DFT results

[r2SCAN meta-GGA] S at the coincidence interface of Mo(110) with Ti-terminated TiN(111), most stable site, one solute atom per 0.98 nm², matched at 14:13 surface cells, rotated by 0.8°, TiN strained by 0.2% and -2.7% (remark: an idealized interface, with no sites tried inside the TiN): smallest S-Mo spacing around the S solute = 2.22 Å, smallest S-Ti spacing around the S solute = 2.26 Å, smallest S-N spacing around the S solute = 2.91 Å, Bader charge of solute S = -1.51 e, magnetic moment of the S solute (Hirshfeld) = 0.00 μ_B, Voronoi polyhedral volume of the S solute atom = 11.7 Å^3